DFT results

wurtzite AlN (P63mc), Mg on Al's site next to S on N's site, charge +1, spin 1/2, about Cs symmetry, nucleus: N with 4 Al at 1.86 to 1.90 Å, 2.96 Å from the atom with the most spin, mean of 2 alike
functional: r2SCAN on HSE06 geometries
remark: in a test radical the isotropic part was over 25% off the all-electron value
isotropic hyperfine parameter A_iso of ¹⁴N: 1.54 MHz
¹⁴N anisotropic hyperfine constant b (A∥ = a + 2b): 1.88 MHz

wurtzite GaN, Mo_Ga defect, charge +2, spin 1/2, about Cs symmetry, nucleus: N with 1 Mo at 1.93 Å and 3 Ga at 2.03 Å, 1.93 Å from the atom with the most spin
functional: r2SCAN on HSE06 geometries
remark: in a test radical the isotropic part was over 25% off the all-electron value
isotropic hyperfine parameter A_iso of ¹⁴N: 0.19 MHz
¹⁴N anisotropic hyperfine constant b (A∥ = a + 2b): 2.59 MHz

h-BN (P63/mmc), B on N's site next to Si on B's site, at the measured lattice, charge 0, spin 1/2, about Cs symmetry, nucleus: N with 3 B at 1.43 to 1.46 Å, 2.54 Å from the atom with the most spin, mean of 2 alike
functional: PBEsol on HSE06 geometries
isotropic hyperfine parameter A_iso of ¹⁴N: 1.60 MHz
¹⁴N anisotropic hyperfine constant b (A∥ = a + 2b): 1.40 MHz
site spin magnetisation (Voronoi-cell integration): 0.026 electrons

β-Si3N4, Va_N-Hf_Si pair, charge 0, spin 1/2, on the N site with 3 Si at a mean 1.73 Å, about Cs symmetry, nucleus: N with 3 Si at 1.72 to 1.75 Å, 3.52 Å from the atom with the most spin, mean of 2 alike
functional: PBEsol on HSE06 geometries
isotropic hyperfine parameter A_iso of ¹⁴N: 10.5 MHz
¹⁴N anisotropic hyperfine constant b (A∥ = a + 2b): 2.02 MHz
¹⁴N NQCC: -2.07 MHz
site spin magnetisation (Voronoi-cell integration): 0.041 electrons